Calculated properties

DFT-HSE06 run on monoclinic K2BaSrI6 (space group C2/m) (remark: doubtful: it includes the strain energy of another functional's geometry) finished: formation energy referenced to the Cmcm phases of KSrI3 and KBaI3 = 0.236 meV per atom